Calculated properties

r²SCAN run on H solute at the fcc Ir Σ3 (111)[1-10] STGB (coherent twin), interstitial impurity, 3.12 impurity atoms per nm² (remark: the solute's site lies off the boundary plane) finished: closest H-Ir approach = 1.96 angstrom, net Bader charge of the H solute atom = -0.04 e, change in grain boundary normal expansion with respect to the clean boundary = 0.05 angstrom